Calculated properties

compound  symmetry  method  modulus of rigidity [GPa]  elastic modulus [GPa]
LiOs2  P-3m1, trigonal  DFT (r2SCAN)  61  163
Cr3B4  Immm  DFT (r2SCAN)  207  481
Lu2HfO5  Cc, monoclinic  DFT (r2SCAN)  70  185
CsLiWO4  F-43m  r2SCAN+rVV10  14.5  38.7
Ruddlesden-Popper Sr3Co2O7  -  DFT (r2SCAN)  69  177
Ti2Al5Si  P4/mmm, tetragonal  DFT-PBE  91  214
T2-MgAl2C2  -  DFT (r2SCAN)  100.7  245
Li2Ga7  C2/m, monoclinic  DFT (r2SCAN)  45  105
GdBeSi  I4_1md, tetragonal  DFT (r2SCAN)  79.2  185
Ba2ZnF6  I4/mmm, tetragonal  r2SCAN+rVV10  33  86
Gd3Pt2AuBi3  P3m1, trigonal  DFT (r2SCAN)  28  76
HfTiNbB6  P-6m2, hexagonal  DFT (r2SCAN)  240  555